Simulation summary

ordered ZrS$_{1.25}$Se$_{0.75}$, isolated sheet, +3.2% biaxial strain in its plane; HSE06@PBE; electron affinity 4.65 eV
GeSSe, isolated sheet, on the lattice of SnSSe; TPSS; electron affinity 5.89 eV